Calculated properties

orthorhombic NbTaO4 (Cmmm) | PBEsol | volume: 11.7 Å³/atom